| Compound | System | Functional | Minimum Si-Ni distance from the solute [angstrom] | Minimum Si-Al distance from the solute [angstrom] | Si solute Voronoi volume [Å^3] |
|---|---|---|---|---|---|
| substitutional Si on the Ni site at the Σ3 (112)[1-10] symmetric tilt grain boundary of CsCl-type NiAl | preferred segregation site, areal solute density 1/0.80 nm⁻² | r²SCAN | 2.24 | 2.49 | 12.6 |